formula  space group  case  functional  remark  result
Ru(0001), with a full layer of H in fcc hollows  -  surface Ru atom (bonded to 2 H and 9 Ru; level with the adsorbate-free surface's top heavy atom) beside reacted CF (turned into CHF (with H from the slab, on Ru)), coverage 0.99 per nm²  r2SCAN+rVV10  other products may be lower  ruthenium–hydrogen bond length 1.95 angstrom; shortest Ru-Ru bond distance 2.56 angstrom; longest Ru-Ru bond distance 2.70 angstrom
gaseous MoMe(CO)2⁻  -  triplet, anion of: dicarbonyl(methyl)molybdenum  r2SCAN-D4//ωB97X-D3(BJ)  a ground state's spin is unsure  singlet–triplet electronic energy gap (ES − ET) -0.04 eV
a single Ru adatom on Au(111)  -  -  transition-state theory on RPBE with r2SCAN+rVV10's prefactor  the same calculation in r2SCAN+rVV10 missed its lab check on barriers; only a scale, as the barrier is under 3 kT  hopping rate per path in the easiest direction at 25 °C 1.4e+11 s⁻¹; hopping rate per path in the easiest direction at 100 °C 2.5e+11 s⁻¹; hopping rate per path in the easiest direction at 250 °C 4.8e+11 s⁻¹; hopping rate per path in the easiest direction at 400 °C 6.9e+11 s⁻¹
amorphous InGaZnO4  -  Ga atom (bonded to 5 O at 1.83 to 2.11 Å), defect-free, quenched sample 6  r²SCAN  such values missed their lab check; a learned potential made the glass  ⁷¹Ga quadrupole coupling constant (C_Q) -25.4 MHz; asymmetry ηQ of the quadrupole coupling tensor 0.18
amorphous oxide of In and Zn in the atomic ratio 1:5  -  In atom (with a share of the trapped electrons; neighbours O at 2.20, 2.20, 2.25 and 2.46 Å; nearest metal Zn at 2.85 Å; 3.07 Å from the defect) at interstitial H (charge -1; as a hydroxyl; nearest metals Zn at 2.3 Å, Zn at 2.4 Å, Zn at 2.4 Å, Zn at 2.5 Å and In at 2.8 Å)  LAK on r2SCAN geometries  such values missed their lab check, which had only other elements; a learned potential made the glass; it may ionize in a larger cell; metals trap two of the electrons, and in HSE06 such forms are almost never as stable as charge +1; the sign means little, as η is near 1  ¹¹⁵In quadrupolar coupling constant C_Q -148 MHz; asymmetry ηQ of the quadrupole coupling tensor 0.99
NH2 adsorbed on amorphous Si3N4 with 4.3 NH2 and 4.3 NH per nm²  -  molecularly adsorbed at 0.86 per nm²  RPBE-D3//r2SCAN+rVV10  not checked against measurements; one small patch, and a learned potential made the glass; the surface is metastable, as it has a lower form; a bond of the surface opens  electronic adsorption energy ΔE_ads, exothermic negative -1.75 eV
one added water molecule (whole or as two hydroxyls) in amorphous In-Ga-Zn oxide (In:Ga:Zn = 1:4:1)  -  at a site beside a void where it rests at charge 0 as two hydroxyls, with O bonded to In at 2.10 Å, In at 2.20 Å, and O bonded to Zn at 1.97 Å, In at 2.16 Å  HSE  a learned potential made the glass; not checked against measurements, and a related check on crystals missed; one site in one model  reaction energy for dissociation of the molecule into two hydroxyls -0.45 eV
second transition state in the aqueous cleavage of the Si-H bond of Si(GeH3)3-H (a cluster model of SiGe) by HF  -  3 further explicit waters, etchant at 1 mol/L, associative path; at this point: Si-H breaks and H transfer  ωB97M-V/SMD//B3LYP-D4  -  Wiberg index of the scissile Si–H bond to the leaving group 0.38; partial charge on the central Si from IAO population analysis 0.56 e; IAO charge on the leaving H -0.31 e
amorphous Al2O3 with 7.2 OH per nm²  -  reaction OH* + CF3COOH → O2CCF3* + H2O, 1.11 nm² cell, gas at 10 Pa  transition-state theory on optB88-vdW//r2SCAN+rVV10  r2SCAN+rVV10 missed its lab check on sticking probabilities; no saddle was found; one patch of a glass that a learned potential made; the slab has a lower form; with estimated vibrations  log10(net TOF / s⁻¹) at 150 °C, without competing reactions 1.2; log10(net TOF / s⁻¹) at 250 °C, without competing reactions 1.2; log10(net TOF / s⁻¹) at 350 °C, without competing reactions 1.3; log10(net TOF / s⁻¹) at 450 °C, without competing reactions 1.4
α-quartz silicon dioxide  #154  native Si interstitial, charge +4, C1 symmetry, atom: the defect's Si, with 4 O as neighbours  r²SCAN  further local modes may be missing  on-site force constant along the stiffest axis (all other atoms fixed) 63.9 eV/Å²; on-site force constant along the intermediate principal axis (all other atoms fixed) 46.7 eV/Å²; on-site force constant along the softest direction (all other atoms fixed) 20.8 eV/Å²
boron nitride  #216  defect pair of a B-site vacancy and a N-site vacancy, charge +2, spin 1, about C3v symmetry, nucleus: N with 3 B at 1.52 to 1.53 Å, with the most spin, mean of 3 alike  r2SCAN on HSE06 geometries  in a test radical the isotropic part was over 25% off the all-electron value  isotropic ¹⁴N hfcc 31.6 MHz; axial part b of the ¹⁴N hyperfine interaction (A∥ = a_iso + 2b) 14.2 MHz
gas-phase dissociative ionization e⁻ + TiCpBr → TiCp + Br⁺ + 2 e⁻  -  -  ωB97M-V//ωB97X-D3(BJ)  not checked against measurements; a ground state's spin is unsure  0 K thermochemical limit for the reaction 16.56 eV